First-principles data

[PBEsol] Ti2CrRh (P4/mmm): DOS near E_F (about ±0.2 eV) = 0.777 states/eV per atom, avg. Fermi velocity v_F = 3.118 10⁵ m/s